Calculated properties

PBEsol ΔSCF on r2SCAN+rVV10 geometries gives a C atom (in C4H9S; bonded to 3 H and C) of reacted BuSH (split into C4H9S (on Si) and H (on Si)) on bare NiSi(010), in the setting Pnma, whose b is the shortest axis (coverage 0.89 per nm²) (remark: its lab check passed, but had no case like this; the thin slab distorts; the surface is metastable, as it has a lower form; other products may be lower; the hole is probably overscreened in this small cell) a C 1s BE (vs. EF, one-point calibration to experiment) of 285.09 eV.
LAK on r2SCAN geometries predicts that a Zn atom (bonded to 4 O; to 3 O without the defect; 2.56 Å from the defect) at interstitial H (charge +1; as a hydroxyl; nearest metals Zn at 2.6 Å, In at 2.6 Å, Ga at 2.6 Å, In at 2.7 Å and Zn at 2.8 Å) in non-crystalline InGaZnO4 (remark: such values missed their lab check; a learned potential made the glass; includes a lasting rearrangement of the glass) has a C_Q (e²qQ/h) of ⁶⁷Zn of 19.3 MHz.
r2SCAN+rVV10 predicts that the reaction O-H* + Al(NMe2)3 → O-Al(NMe2)2* + HNMe2 (first ligand exchange) on α-cristobalite SiO2(101) with a single-silanol surface concentration of 4.9 × 10¹⁴ cm⁻² (simulation box cross-sectional area: 1.63 nm2) (remark: this method missed its lab check on barriers; no saddle was found; the barrier from the intact adsorbed state is unknown; the path ends above the lowest product, and the step's own rise may be far lower) has a largest energy rise from any state to any later state along the reaction coordinate, including product desorption of 1.90 eV.
HSE06-D3//r2SCAN+rVV10 predicts that SiH(NMe2)3 adsorbed on fluorinated anatase TiO2(101), with 5.2 terminal F and 5.2 bridging F per nm² (molecularly adsorbed at 0.86 per nm²) (remark: not checked against measurements; the program warned about an electronic state; the gap nearly closes, so it's sensitive to the cell and method; at best metastable, as a reacted form is lower in r2SCAN+rVV10) has an E_ads (negative for stable adsorption) of -0.78 eV.
r2SCAN meta-GGA predicts that N on O's site in amorphous Ga-Zn oxide (Ga:Zn = 1:1) (mean over sites) (remark: a learned potential made the glass; not checked against measurements, and a related check on crystals missed; the RPA puts such levels lower in energy) has a charge-state transition level (-/+) under the CBM of 1.16 eV.
r2SCAN+rVV10 predicts that W/Al(111) (single adatom, 3% biaxial tensile strain) (remark: functionals disagree on its spin) has a nearest Al neighbor distance in the transition-state geometry of the most favorable hop of 2.43 Å, an adatom z coordinate at the saddle point of the easiest hop, with the clean surface's topmost atom at z = 0 of 1.55 Å and an absolute value of the Hirshfeld-projected spin moment on the adatom, easiest-hop TS of 2.02 μB.
r2SCAN on HSE06 geometries gives Ca on Zr's site in monoclinic ZrO2 (space group P21/c) (charge -1, spin 1/2, about C1 symmetry, nucleus: Zr with 7 O at 2.05 to 2.26 Å, 4.77 Å from the atom with the most spin) (remark: this charge is never the stable one; the isotropic part is numerically unsure by about 3 MHz; the isotropic part lacks core polarization; in a test radical the isotropic part was over 25% off the all-electron value) an isotropic ⁹¹Zr HFCC of -1.31 MHz.
transition-state theory with Eckart tunneling on PBE0-D3(BJ)//ωB97X-D3(BJ) gives the gas-phase reaction MoH2Cp2 + Si(NH2)(OSiH3)3 → MoH2(NH2)Cp + Si(OSiH3)3(cyclo[CHCHCHCHCH]) (second reactant: a molecular model of an amino group on oxide; surface modeled: silicon oxynitride) (remark: not checked against measurements; another of the model's groups binds in the highest saddle, which may lie too low; part of the path wasn't followed, so the barrier may be higher) a log₁₀ of the second-order rate constant (cm³ molecule⁻¹ s⁻¹) in the infinite-pressure limit at 100 °C of -50.0, a log₁₀ of the second-order rate constant (cm³ molecule⁻¹ s⁻¹) in the infinite-pressure limit at 200 °C of -43.3, a log₁₀ of the second-order rate constant (cm³ molecule⁻¹ s⁻¹) in the infinite-pressure limit at 300 °C of -38.8 and a log₁₀ of the second-order rate constant (cm³ molecule⁻¹ s⁻¹) in the infinite-pressure limit at 400 °C of -35.7.
RPBE//rev-vdW-DF2 predicts that the surface step SiIOC(CH3)(CHC(CH3)(O))* → I* + SiOC(CH3)(CHC(CH3)(O))* on Sc/Si-terminated ScSi (010) (cell setting c < a < b) (remark: not checked against measurements) has a reaction energy at infinite separation of the adsorbed species of -1.06 eV.
rev-vdW-DF2//r2SCAN+rVV10 gives the reaction HCl(g) → Cl(surface) + 1/2 H2(g) on Ge(111), each top Ge atom capped by one Cl, after adsorption of 1.6 Cl nm⁻² (periodic surface cell, 1.25 nm² in area) (remark: r2SCAN+rVV10 missed its lab check on metals; a rebuilt layer, which a real surface needn't reach) an average ΔE of reaction over the coverage range from zero to the present coverage of 0.23 eV.
ωB97M-V/C-PCM//B3LYP-D4 gives the wet-etch step in which HBr in water breaks the Ga-As bond of the GaAs cluster model GaCl2(H2O)-AsH2 (explicit solvation by 3 extra waters, 1 molar etchant in preassociated form, bond from metal to entering group formed first) (remark: this method missed its lab check; the change with temperature is unreliable; the metal has fewer neighbors than in many solids, so may react far more easily than its film; the metal may hold too few waters; ωB97M-V's barriers on metals are below measured ones) a log10 of the per-bond transition state theory rate in s⁻¹ at 80 °C with 1 M preformed etchant complex of 4.7.
DD-PBE0 on HSE06 geometries gives Ge_{Y}–Si_{Y} in cubic O3Y2 (charge +1, spin 1/2, on the Y site with 6 O at a mean 2.28 Å and the Y site with 6 O at a mean 2.28 Å, about C1 symmetry, nucleus: O with 1 Ge at 1.89 Å and 3 Y at 2.37 to 2.47 Å, 1.89 Å from the atom with the most spin) (remark: this charge is never the stable one) an a_iso(¹⁷O) of -64.6 MHz, a ¹⁷O dipolar hyperfine coupling T (A∥ = a_iso + 2T) of -17.1 MHz, a ¹⁷O quadrupolar coupling constant CQ of -5.04 MHz and a N↑ − N↓ in the atom's Voronoi cell of 0.107 electrons.